At the r²SCAN+rVV10 level, Rb3BiCl6 [P21/c] shows a nearest neighbours (Bi–Cl) of 2.71 Å and a nearest neighbours (Rb–Cl) of 3.16 Å.

According to r2SCAN, Ti4VIr3 [Pmmm] has a nearest neighbours (Ti–V) of 2.61 Å and a nearest neighbours (Ti–Ir) of 2.65 Å.

At the r2SCAN level, Na2CaV4O12 [P4/nbm] shows a nearest neighbours (V–O) of 1.65 Å, a nearest neighbours (Na–O) of 2.37 Å and a nearest neighbours (Ca–O) of 2.44 Å.

At the r2SCAN level, Pd8SnTe2 [Cm] shows a nearest neighbours (Pd–Te) of 2.61 Å and a nearest neighbours (Pd–Sn) of 2.66 Å.

At the r2SCAN level, RbKF3 [Imma] shows a nearest neighbours (F–F) of 1.96 Å, a nearest neighbours (K–F) of 2.55 Å and a nearest neighbours (Rb–F) of 2.70 Å.

At the r2SCAN level, Pd2CuIn [Pmmn] shows a nearest neighbours (Pd–Cu) of 2.70 Å and a nearest neighbours (Pd–In) of 2.71 Å.

According to r²SCAN+rVV10, tin ditelluride (SnTe2) [P2_1/m] has a nearest neighbours (Sn–Te) of 2.93 Å and a nearest neighbours (Te–Te) of 3.02 Å.

According to r²SCAN+U+rVV10, Tl2CrCl4 [I4/mmm] has a nearest neighbours (Cr–Cl) of 2.42 Å and a nearest neighbours (Tl–Cl) of 3.15 Å.

According to r2SCAN, Ca2Ag3Zn [Cm] has a nearest neighbours (Ag–Zn) of 2.63 Å and a nearest neighbours (Ca–Ag) of 3.16 Å.

At the r2SCAN level, ordered AuIn0.5Ga1.5 [P-4m2] shows a nearest neighbours (Au–Ga) of 2.64 Å and a nearest neighbours (Au–In) of 2.76 Å.

At the r2SCAN level, MnPdZn2 [I4/mmm] shows a nearest neighbours (Mn–Zn) of 2.71 Å and a nearest neighbours (Pd–Zn) of 2.71 Å.

At the r2SCAN level, Y2In3Ge [Pmm2] shows a nearest neighbours (In–Ge) of 2.64 Å, a nearest neighbours (In–In) of 2.75 Å, a nearest neighbours (Y–Ge) of 3.13 Å and a nearest neighbours (Y–In) of 3.17 Å.

At the r2SCAN level, LaSc2Ir2 [I4/mmm] shows a nearest neighbours (Ir–Ir) of 2.64 Å, a nearest neighbours (Sc–Ir) of 2.71 Å and a nearest neighbours (La–Ir) of 3.32 Å.

According to r²SCAN+U, Bi2CuIrO6 [P-1] has a nearest neighbours (Cu–O) of 1.97 Å, a nearest neighbours (Ir–O) of 1.97 Å and a nearest neighbours (Bi–O) of 2.30 Å.

At the r2SCAN level, Sr2Ag5Al3 [Ibam] shows a nearest neighbours (Ag–Al) of 2.65 Å and a nearest neighbours (Sr–Ag) of 3.24 Å.

At the r2SCAN level, RaScAtO6 [P312] shows a nearest neighbours (At–O) of 2.00 Å, a nearest neighbours (Sc–O) of 2.12 Å and a nearest neighbours (Ra–O) of 2.80 Å.

At the r2SCAN level, LaRhIn4 [Cmcm] shows a nearest neighbours (Rh–In) of 2.62 Å, a nearest neighbours (In–In) of 2.92 Å and a nearest neighbours (La–In) of 3.31 Å.

According to r2SCAN, Hf2FeNi9 [P4/mmm] has a nearest neighbours (Fe–Ni) of 2.47 Å, a nearest neighbours (Ni–Ni) of 2.47 Å and a nearest neighbours (Hf–Ni) of 2.58 Å.

At the r2SCAN level, Ba2PdIr3O12 [R-3m] shows a nearest neighbours (Ir–O) of 1.90 Å, a nearest neighbours (Pd–O) of 2.01 Å and a nearest neighbours (Ba–O) of 2.90 Å.

At the r2SCAN level, MnCoB [Pnma] shows a nearest neighbours (Co–B) of 2.05 Å and a nearest neighbours (Mn–B) of 2.27 Å.

At the r2SCAN level, La2NiIr4Sn3 [P-4m2] shows a nearest neighbours (Ir–Sn) of 2.61 Å, a nearest neighbours (Ni–Ir) of 2.61 Å and a nearest neighbours (La–Ir) of 3.31 Å.

At the r2SCAN level, AgIrS2 [R-3m] shows a nearest neighbours (Ir–S) of 2.37 Å and a nearest neighbours (Ag–S) of 2.38 Å.

According to r²SCAN+rVV10, Cs2GeI2Br4 [I4/mmm] has a nearest neighbours (Ge–Br) of 2.52 Å, a nearest neighbours (Ge–I) of 2.72 Å and a nearest neighbours (Cs–Br) of 3.83 Å.

According to r²SCAN+rVV10, Rb2HoPuTe4 [P2/m] has a nearest neighbours (Ho–Te) of 3.08 Å, a nearest neighbours (Pu–Te) of 3.15 Å and a nearest neighbours (Rb–Te) of 3.59 Å.

At the r2SCAN level, cobalt diphosphide (CoP2) [P2_1/c] shows a nearest neighbours (Co–P) of 2.19 Å and a nearest neighbours (P–P) of 2.22 Å.

According to r2SCAN, Pd2Bi [Cmcm] has a nearest neighbours (Pd–Bi) of 2.79 Å.

According to r2SCAN, MoFe2B4 [Immm] has a nearest neighbours (B–B) of 1.78 Å, a nearest neighbours (Fe–B) of 2.10 Å and a nearest neighbours (Mo–B) of 2.34 Å.

According to r²SCAN+rVV10, RbSrInBr6 [P-31c] has a nearest neighbours (In–Br) of 2.70 Å, a nearest neighbours (Sr–Br) of 3.04 Å and a nearest neighbours (Rb–Br) of 3.36 Å.

According to r²SCAN+rVV10, RaHfSe3 [C2/m] has a nearest neighbours (Hf–Se) of 2.66 Å and a nearest neighbours (Ra–Se) of 3.41 Å.

At the r2SCAN level, YMgPd5As2 [P4/mmm] shows a nearest neighbours (As–As) of 2.43 Å, a nearest neighbours (Pd–As) of 2.44 Å, a nearest neighbours (Mg–Pd) of 2.80 Å, a nearest neighbours (Pd–Pd) of 2.80 Å and a nearest neighbours (Y–As) of 3.20 Å.

According to r2SCAN, Li3Cr2TiSe6 [C2/m] has a nearest neighbours (Cr–Se) of 2.56 Å, a nearest neighbours (Ti–Se) of 2.61 Å and a nearest neighbours (Li–Se) of 2.69 Å.

At the r²SCAN+U level, α-manganese dioxide shows a nearest neighbours (Mn–O) of 1.88 Å.